Simulation summary

chlorine transfer from adsorbed SiH₃Cl to the Si-terminated (101̄1) surface of hexagonal MoSi₂ to form adsorbed SiH₃ was studied in rev-vdW-DF2 (remark: the saddle is mainly another motion than the bond's breaking; further bonds break past the saddle), where its TS Si···Cl distance (bond cleavage) equals 2.08 Å, its absolute value of the transition-state imaginary frequency, frozen slab equals 74 cm-1, its Bader charge on the adsorbate in the transition state (net) equals -0.04 e and its zero-point energy contribution to the forward activation barrier equals -0.02 eV.
Within r2SCAN+rVV10, layered hexagonal AlN co-doped with 4.17 cat% Mg and 2.08 cat% V, held flat (stress-free, one quasi-random Al45Mg2VN48 cell) is found to have a mean Al charge state from Bader partitioning, positive for electron loss of 2.53 e, a mean Mg charge state from Bader partitioning, positive for electron loss of 1.71 e, a mean V charge state from Bader partitioning, positive for electron loss of 2.03 e and a mean N charge state from Bader partitioning, positive for electron loss of -2.48 e.
Within r2SCAN+rVV10, a free-standing HfO₂ slab (parent phase: tetragonal P42/nmc, orientation: (110), cation layers: 6) (indexed on a 3.6 × 3.6 × 5.2 Å cell, with 2 HCl taken up on each face per 26 Å² cell) (remark: not checked against measurements; it may have no barrier to the lower form; only metastable) is found to have a surface excess stress parallel to the cell edge of length 5.04 Å (positive values indicate tension) of -2.65 N/m, a diagonal component of the surface stress tensor perpendicular to the 5.04 Å lattice vector (tension taken as positive) of 0.02 N/m and an absolute value of the shear surface stress τxy with x parallel to the 5.04 Å lattice vector of 0.02 N/m.
Within harmonic transition-state theory on rev-vdW-DF2, the dissociation of adsorbed SiI₂CH₃ into adsorbed CH₃ and SiI₂ on the Si-terminated NbSi₂(101̄2) surface (remark: this method missed its lab check on barriers) is found to have a log10 of the forward rate constant in s⁻¹ at 200 °C of 0.6, a log10 of the forward rate constant in s⁻¹ at 300 °C of 2.7 and a log10 of the forward rate constant in s⁻¹ at 400 °C of 4.1.
Within ωB97X-D3(BJ), gaseous SnCl2(C2H4)⁺ (doublet, cation of: dichloro(ethylene)tin) is found to have a r(Sn-Cl) (center to ligand) of 2.275 Å, a shortest Sn–C bond length (central atom to ligand) of 2.524 Å, a longest Sn–C distance from the central atom to a ligand of 2.752 Å, a smallest C2H4-Sn-Cl angle of 98 degrees, a largest C2H4-Sn-Cl angle of 99 degrees and a θ_Cl-Sn-Cl of 114 °.
A Ga atom (bonded to 4 O; 3.47 Å from the defect) at an O vacancy holding one H (charge +1; as H on metal; the missing O was bonded to 2 In and 2 Zn; nearest metals In at 2.2 Å, Zn at 2.3 Å, Zn at 3.2 Å, In at 3.3 Å and Ga at 3.5 Å) in amorphous InGaZnO4 of low density (5.24 g/cm³) was studied in r2SCAN (remark: not checked against measurements; a learned potential made the glass; includes a lasting rearrangement of the glass; without the cell's charged background, about 0.2 eV higher per unit of positive charge; with the core hole its sign may differ), where its initial-state Ga 1s core-level shift (CLS) from the mean Ga binding energy in the defect-free film equals 0.12 eV and its initial-state Ga 1s core-level binding energy shift relative to the same atom in the defect-free structure equals -0.24 eV.
WBr(g) + e⁻ → W(g) + Br⁻(g) was studied in CCSD(T)//ωB97X-D3(BJ) (remark: not checked against measurements; a ground state's spin is unsure), where its thermodynamic threshold energy at 0 K equals 0.27 eV.
Within rev-vdW-DF2//r2SCAN+rVV10, tetrakis(dimethylamido)hafnium adsorbed on a full inhibitor layer of methoxytrimethylsilane (bound by SiMe3(OMe) → SiC4H11O* + ½ H2; 2.5 per nm²), less one molecule per cell, on Ru(0001) (clean surface) (1.57 nm² cell) (remark: not checked against measurements) is found to have an adsorption energy for molecular (undissociated) adsorption, negative if favorable of -0.93 eV.